InSiTe3 in P-31m
functional: r²SCAN
computed direct band gap: 0.991 eV

La4Ru4Si3Ge in I4mm, at 1 GPa
functional: r²SCAN+SOC
average volume per atom: 21.4 A^3/atom